Computed values

formula & space group & case & method & remark & result \\
\hline
gas-phase reaction SiHCl₃ + HN(CH₃)₂ → SiHCl₂N(CH₃)₂ + HCl & - & - & ωB97M-V//ωB97X-D3(BJ) & this method missed its lab check on activation energies; the saddle lies below the separated products & Δ‡H at 298 K (singlet PES, referenced to separated reactants) 13.4 kJ mol⁻¹ \\
gas-phase dissociation InH3(SMe2)⁺ (in loosely held pieces) → InH2(SMe2)⁺ + H & - & - & ωB97M-V//ωB97X-D3(BJ) & not checked against measurements; DFT may falsely share the charge between the ion's pieces & ΔE of dissociation at 0 K 0.44 eV \\
gas-phase abstraction Ir(acac)(CO)2 + NH2 → Ir(CH3C(O)CHC(CH2)O)(CO)2 + NH3 & - & acac: acetylacetonate & transition-state theory with Eckart tunneling on ωB97M-V//ωB97X-D3(BJ) & not checked against measurements & log10 of the bimolecular rate constant in cm³/(molecule·s) at 100 °C (high-pressure limit) -16.5; log10 of the bimolecular rate constant in cm³/(molecule·s) at 200 °C (high-pressure limit) -15.9; log10 of the bimolecular rate constant in cm³/(molecule·s) at 300 °C (high-pressure limit) -15.4; log10 of the bimolecular rate constant in cm³/(molecule·s) at 400 °C (high-pressure limit) -15.0 \\
wurtzite GaN with Sc on 25% of the cation sites & - & (0001) film at -3% biaxial strain, one quasi-random Ga36Sc12N48 cell, lowest unconstrained path found for polarization reversal in 48 formula units & r²SCAN+rVV10 & not checked against measurements & ferroelectric switching barrier 108.8 meV per formula unit \\
Cu (111), bare & - & reaction Ru(EtCp)2 → C14H17Ru* + H* (by C-H scission; Ru(EtCp)2 = bis(ethylcyclopentadienyl)ruthenium) at a full inhibitor layer of butylphosphonic acid (bound by BuPO3H2 → PC4H10O3* + ½ H2; 5.4 per nm²), less one molecule per cell,, 1.48 nm² periodic slab model & r²SCAN+rVV10 & not checked against measurements; an unconfirmed saddle; the inhibitors move aside, over an unknown barrier; the reference layer relaxed to a lower form & transition-state energy relative to the separated reactants 2.17 eV; ΔE‡ (from the adsorbed state) 2.70 eV; ΔE‡ shift of the TS level by the inhibitor (inhibited − uninhibited, best site on each) 2.21 eV \\
Si dangling bond (backed by two Si and one O) with P in place of the Si near the interface of HfO2/SiO2 on Si(001) & - & 0.6 Å deep in Si, interface 1, top SiO₂/Si(001) interface & hybrid DFT (HSE06) & one site in one model & integrated spin density in charge state 0 0.00 Bohr magnetons; shortest interatomic distance from the P atom to a bonded neighbour, O, charge state 0 1.66 Å; IAO partial charge on P (charge state 0) 0.34 e \\
thiophene adsorbed on bare Ge(100), with buckled dimers (p(2×2)) & - & coverage 0.78 per nm², intact & r²SCAN+rVV10 & - & slab deformation energy 0.58 eV; molecular deformation energy on adsorption 2.03 eV; interaction energy (E_int) of the distorted fragments, adsorbate and surface -3.75 eV; non-local van der Waals contribution to the adsorption energy -0.35 eV \\
zinc-blende GaP & F-43m & Cd on Ga's site next to interstitial H, charge 0, C3v symmetry, local vibrational mode: the 4th highest of 4, mostly of atoms other than the defect's H, in a phonon gap & DFT (r2SCAN) & - & fractional contribution to the mode kinetic energy from a P neighbour 1.40 Å away from the H of the defect 0.66; largest single-atom fractional contribution to the kinetic energy of the mode among 3 nearby gallium atoms 0.08; fraction of the mode's kinetic energy on a nearby Ga atom (2nd largest contribution among 3 such atoms) 0.06; fractional contribution of a nearby gallium atom to the kinetic energy of the mode (3rd highest of 3 such contributions) 0.05 \\